First-principles data

compound; system; method; remark; result
H2 (one molecule) on pristine free-standing single-layer 1H-MoS2; -; rev-vdW-DF2 on r²SCAN+rVV10 geometries; r2SCAN+rVV10 missed its lab check on the few such cases measured; physisorption energy (negative if bound) -0.047 eV
atomic sulfur on W(110); sulfur in the energetically favored site, area density 1.8 nm⁻²; RPBE on rescaled rev-vdW-DF2 geometries; the same calculation in rev-vdW-DF2 missed its lab check on pure metals; formation energy of adsorbed S from H2S(g) with H2(g) as by-product (negative means exothermic) -2.66 eV
atomic Si on the Rh(110) surface; 1.6 Si atoms/nm², most stable site; r²SCAN+rVV10 on rescaled rev-vdW-DF2 geometries; the same calculation in rev-vdW-DF2 missed its lab check on pure metals; E_ads of Si vs. bulk Si, negative if exothermic -2.07 eV
atomic chlorine on Ru(10-11); chlorine in the energetically favored site, area density 1.5 nm⁻²; r²SCAN+rVV10 on rescaled rev-vdW-DF2 geometries; the same calculation in rev-vdW-DF2 missed its lab check on pure metals; E_ads of Cl vs. HCl(g) − ½ H2(g), negative if exothermic -1.99 eV
atomic C on the TiN(100) surface; carbon in the energetically favored site, area density 1.4 nm⁻²; RPBE on rescaled rev-vdW-DF2 geometries; "the same calculation in rev-vdW-DF2 missed its lab check on pure metals; run without spin, though it may be magnetic"; E_ads = E(slab + C) − E(slab) − [E(CH4, gas) − 2 E(H2, gas)] 3.70 eV
InAs(110) surface without adsorbates; reaction As4(g) → As4* (adsorption of a growth species), surface cell area 1.57 nm²; r²SCAN+rVV10; not checked against measurements; energy of adsorption (negative when energetically favourable) -0.80 eV